* GaAlBP3 [Pm]: DFT (r2SCAN) (remark: doubtful: it includes the strain energy of another functional's geometry) energy relative to the composition-weighted average of Ga2BP3 and Al2BP3 in their Pm forms 2.542 meV per atom